Computed values

Hf3TiO8 in Immm by DFT (PBEsol) => modulus of rigidity (Hill average) 102.7 GPa, E_VRH 266.7 GPa, energy of mixing ΔE_mix (reference states: TiO2 and HfO2, both in space group P42/mnm) 19.21 meV per atom, Hill-averaged Poisson ratio 0.299, longitudinal wave velocity of the polycrystalline aggregate 6.590 km/s, polycrystalline transverse sound velocity 3.528 km/s
Pb3STe2 in C2/m by DFT (PBEsol) => modulus of rigidity (Hill average) 28.10 GPa, E_VRH 70.81 GPa, Hill-averaged Poisson ratio 0.260, longitudinal wave velocity of the polycrystalline aggregate 3.247 km/s, polycrystalline transverse sound velocity 1.850 km/s, θ_D^el 195.6 K
In2SnGeTe4 in P2/m by SevenNet-l3i5 (machine-learned potential) => modulus of rigidity (Hill average) 19.69 GPa, E_VRH 50.58 GPa, Hill-averaged Poisson ratio 0.284
SbAsSSe2 in Cm by PET-OMat-S+D3(BJ) (machine-learned potential) => modulus of rigidity (Hill average) 20.76 GPa, E_VRH 51.83 GPa, maximum phonon frequency at Γ (simulation cell) 252.8 cm⁻¹, energy of mixing ΔE_mix (reference states: Sb2SSe2 and As2SSe2, both in space group R-3m) 2.461 meV per atom, Hill-averaged Poisson ratio 0.248
Fe4NiAl5 in P4/mmm by MACE-MPA-0 (machine-learned potential) => modulus of rigidity (Hill average) 93.54 GPa, E_VRH 233.1 GPa, c11 222.2 GPa, c12 124.8 GPa, c13 114.9 GPa, c33 224.0 GPa
Ni4AgAuSn8 in C2/m by MACE-MPA-0 (machine-learned potential) => modulus of rigidity (Hill average) 33.64 GPa, E_VRH 88.44 GPa, maximum phonon frequency at Γ (simulation cell) 188.1 cm⁻¹, energy of mixing ΔE_mix (reference states: Ni2AuSn4 and Ni2AgSn4, both in space group R-3m) 0.868 meV per atom, Hill-averaged Poisson ratio 0.315, longitudinal wave velocity of the polycrystalline aggregate 3.803 km/s
RbNaPb2As2 in Cm by r2SCAN meta-GGA => modulus of rigidity (Hill average) 13.70 GPa, E_VRH 34.51 GPa, Hill-averaged Poisson ratio 0.259, longitudinal wave velocity of the polycrystalline aggregate 2.692 km/s, polycrystalline transverse sound velocity 1.536 km/s, θ_D^el 160.0 K
Sn3GeCSi7 in Cm by PET-OMat-S (machine-learned potential) => modulus of rigidity (Hill average) 36.95 GPa, E_VRH 94.63 GPa, maximum phonon frequency at Γ (simulation cell) 689.0 cm⁻¹, Hill-averaged Poisson ratio 0.280, H_V (empirical estimate) 5.580 GPa, longitudinal wave velocity of the polycrystalline aggregate 5.429 km/s
Ti4Mn4Co4SnGe3 in P-43m by DFT (PBEsol) => modulus of rigidity (Hill average) 115.4 GPa, E_VRH 293.9 GPa, maximum phonon frequency at Γ (simulation cell) 331.4 cm⁻¹, energy of mixing ΔE_mix (reference states: TiMnCoGe and TiMnCoSn, both in space group F-43m) 14.76 meV per atom, Hill-averaged Poisson ratio 0.273, longitudinal wave velocity of the polycrystalline aggregate 6.663 km/s
Ta3Nb3S8 in Pm by PET-MAD-S 1.6 (machine-learned potential) => modulus of rigidity (Hill average) 57.83 GPa, E_VRH 142.7 GPa, maximum phonon frequency at Γ (simulation cell) 397.6 cm⁻¹, energy of mixing ΔE_mix (reference states: Nb3S4 and Ta3S4, both in space group P63/m) -1.389 meV per atom, Hill-averaged Poisson ratio 0.234, longitudinal wave velocity of the polycrystalline aggregate 5.013 km/s
ZrGe3 in Cmcm by PET-OMat-S (machine-learned potential) => modulus of rigidity (Hill average) 50.49 GPa, E_VRH 128.5 GPa, Hill-averaged Poisson ratio 0.273, longitudinal wave velocity of the polycrystalline aggregate 4.864 km/s, polycrystalline transverse sound velocity 2.718 km/s, θ_D^el 338.9 K
Cu4ZnCoPb2Se8 in Amm2 by MACE-MPA-0 (machine-learned potential) => modulus of rigidity (Hill average) 11.64 GPa, E_VRH 32.31 GPa, maximum phonon frequency at Γ (simulation cell) 221.2 cm⁻¹, energy of mixing ΔE_mix (reference states: Cu2CoPbSe4 and Cu2ZnPbSe4, both in space group I-42m) -0.353 meV per atom, Hill-averaged Poisson ratio 0.388, longitudinal wave velocity of the polycrystalline aggregate 3.226 km/s
MnRu5Al4 in P4/mmm by PET-OMat-S (machine-learned potential) => modulus of rigidity (Hill average) 103.4 GPa, E_VRH 262.8 GPa, c11 289.8 GPa, c12 141.7 GPa, c13 142.2 GPa, c33 290.9 GPa
YSc3O6 in Pmn21 by r2SCAN meta-GGA => modulus of rigidity (Hill average) 56.82 GPa, E_VRH 150.1 GPa, energy of mixing ΔE_mix (reference states: Sc2O3 and Y2O3, both in space group Pnma) 58.08 meV per atom, Hill-averaged Poisson ratio 0.321, longitudinal wave velocity of the polycrystalline aggregate 6.695 km/s, polycrystalline transverse sound velocity 3.440 km/s
Pt3Ag5 in P4/mmm by PET-OMAD-S (machine-learned potential) => modulus of rigidity (Hill average) 44.81 GPa, E_VRH 122.3 GPa, c11 241.4 GPa, c12 91.29 GPa, c13 130.9 GPa, c33 177.3 GPa
YLuHf4C3N3 in P2/m by SevenNet-l3i5 (machine-learned potential) => modulus of rigidity (Hill average) 131.9 GPa, E_VRH 325.7 GPa, maximum phonon frequency at Γ (simulation cell) 639.6 cm⁻¹, energy of mixing ΔE_mix (reference states: Y2Hf4C3N3 and Lu2Hf4C3N3, both in space group P2/m) 7.681 meV per atom, Hill-averaged Poisson ratio 0.234, longitudinal wave velocity of the polycrystalline aggregate 5.808 km/s
Ti5MoRu4 in P4/mmm by MACE-MPA-0 (machine-learned potential) => modulus of rigidity (Hill average) 89.05 GPa, E_VRH 233.9 GPa, c11 384.7 GPa, c12 129.1 GPa, c13 114.6 GPa, c33 395.2 GPa
MgZn5O6 in C2/m by MACE-MPA-0 (machine-learned potential) => modulus of rigidity (Hill average) 69.37 GPa, E_VRH 183.9 GPa, Hill-averaged Poisson ratio 0.326, longitudinal wave velocity of the polycrystalline aggregate 6.618 km/s, polycrystalline transverse sound velocity 3.365 km/s, θ_D^el 519.4 K
La2VAsO8 in I-4m2 by PET-MAD-S 1.6 (machine-learned potential) => modulus of rigidity (Hill average) 34.84 GPa, E_VRH 94.40 GPa, c11 183.1 GPa, c12 36.01 GPa, c13 75.96 GPa, c33 270.1 GPa
ZrSeS in Imma by GFN1-xTB (tight binding) => modulus of rigidity (Hill average) 13.91 GPa, E_VRH 35.47 GPa, energy of mixing ΔE_mix (reference states: ZrS2 and ZrSe2, both in space group Fd-3m) -36.79 meV per atom, Hill-averaged Poisson ratio 0.275, longitudinal wave velocity of the polycrystalline aggregate 3.182 km/s, polycrystalline transverse sound velocity 1.772 km/s
perovskite rubidium calcium hydride by PET-OMat-S+D3(BJ) (machine-learned potential) => modulus of rigidity (Hill average) 20.54 GPa, E_VRH 48.59 GPa, c11 56.64 GPa, c12 9.97 GPa, c44 18.86 GPa, Hill-averaged Poisson ratio 0.183
AcZnPO in P4/nmm by SevenNet-l3i5 (machine-learned potential) => modulus of rigidity (Hill average) 34.38 GPa, E_VRH 92.36 GPa, c11 178.4 GPa, c12 68.40 GPa, c13 73.86 GPa, c33 114.5 GPa
CaLaCuGa in F-43m by PET-MAD-S 1.6 (machine-learned potential) => modulus of rigidity (Hill average) 23.31 GPa, E_VRH 59.95 GPa, c11 69.06 GPa, c12 35.42 GPa, c44 29.01 GPa, Hill-averaged Poisson ratio 0.286
RbBaBr3 in Pmmn by PBEsol+D3(BJ) => modulus of rigidity (Hill average) 7.31 GPa, E_VRH 19.55 GPa, Hill-averaged Poisson ratio 0.337, longitudinal wave velocity of the polycrystalline aggregate 2.655 km/s, polycrystalline transverse sound velocity 1.317 km/s
Li6TaNb4VCo6Al6 in P1 by r2SCAN meta-GGA => modulus of rigidity (Hill average) 88.77 GPa, E_VRH 219.2 GPa, energy of mixing ΔE_mix (reference states: Li3TaNb2Co3Al3 and Li3Nb2VCo3Al3, both in space group Cc) 1.061 meV per atom, Hill-averaged Poisson ratio 0.234, longitudinal wave velocity of the polycrystalline aggregate 6.480 km/s, polycrystalline transverse sound velocity 3.817 km/s
TiV2MoSi2 in Pm by PET-OMAD-S (machine-learned potential) => modulus of rigidity (Hill average) 48.66 GPa, E_VRH 133.4 GPa, Hill-averaged Poisson ratio 0.371, longitudinal wave velocity of the polycrystalline aggregate 6.236 km/s, polycrystalline transverse sound velocity 2.825 km/s, θ_D^el 396.3 K
NaTl2CrCl6 in P-3m1 by DFT (PBEsol) => modulus of rigidity (Hill average) 6.67 GPa, E_VRH 16.56 GPa, c11 26.86 GPa, c12 9.06 GPa, c13 0.98 GPa, c33 22.37 GPa
La3NiCu3 in C2/m by PET-OMat-S (machine-learned potential) => modulus of rigidity (Hill average) 14.53 GPa, E_VRH 40.05 GPa, Hill-averaged Poisson ratio 0.378, longitudinal wave velocity of the polycrystalline aggregate 3.275 km/s, polycrystalline transverse sound velocity 1.449 km/s, θ_D^el 171.6 K
Na2LiLu3Rh3Sb3 in Imm2 by DFT (PBEsol) => modulus of rigidity (Hill average) 49.87 GPa, E_VRH 128.6 GPa, maximum phonon frequency at Γ (simulation cell) 355.4 cm⁻¹, energy of mixing ΔE_mix (reference states: LiLuRhSb and NaLuRhSb, both in space group F-43m) 4.439 meV per atom, Hill-averaged Poisson ratio 0.289, longitudinal wave velocity of the polycrystalline aggregate 4.184 km/s
BaSrRu2Te2O12 in C2 by DFT (PBEsol) => modulus of rigidity (Hill average) 39.97 GPa, E_VRH 105.4 GPa, maximum phonon frequency at Γ (simulation cell) 663.8 cm⁻¹, largest on-site spin moment 1.214 μB, energy of mixing ΔE_mix (reference states: SrRuTeO6 and BaRuTeO6, both in space group P312) 6.752 meV per atom, Hill-averaged Poisson ratio 0.318
Sc5CO5 in C2/m by MACE-MPA-0 (machine-learned potential) => modulus of rigidity (Hill average) 107.8 GPa, E_VRH 263.2 GPa, Hill-averaged Poisson ratio 0.221, longitudinal wave velocity of the polycrystalline aggregate 8.781 km/s, polycrystalline transverse sound velocity 5.255 km/s, θ_D^el 751.0 K
Pd2Ni5 in R-3m by EAM (force field) => modulus of rigidity (Hill average) 56.59 GPa, E_VRH 150.5 GPa, c11 242.3 GPa, c12 109.5 GPa, c13 91.39 GPa, c33 254.7 GPa